| formula | symmetry | functional | calculated least direct gap [eV] |
|---|---|---|---|
| Al2GeSiTe6 | P-1 | r2SCAN+rVV10 | 1.53 |